Crystal, Symmetry, Theory, Hole conductivity effective mass (directional harmonic mean) [m_0]
K2AuH, "R-3m, rhombohedral", MS1, 1.977